DFT results

compound  space group  theory  remark  mixing energy relative to GaAs and AlAs in the F-43m structure [meV per atom]
Al3GaAs4  P-43m  hybrid DFT (HSE06)  doubtful: it includes the strain energy of another functional's geometry  1.951